With HSE06 ΔSCF on r2SCAN geometries, we obtain for an O atom (of a hydroxyl; neighbours Ga at 1.91 Å (which has 5 O), Zn at 2.02 Å (4 O); H at 0.989 Å; 0.99 Å from the defect) at interstitial H (charge -1; as a hydroxyl; nearest metals Zn at 2.3 Å, Ga at 2.4 Å, Zn at 2.7 Å, In at 2.8 Å and Ga at 2.8 Å) in amorphous In-Ga-Zn oxide (In:Ga:Zn = 3:1:2) (remark: a learned potential made the glass; it may ionize in a larger cell; metals trap two of the electrons, and in HSE06 such forms are almost never as stable as charge +1; includes a lasting rearrangement of the glass; without the cell's charged background, about 0.2 eV higher per unit of positive charge) an O 1s core-level binding energy shift relative to the O average in the defect-free film of 1.20 eV.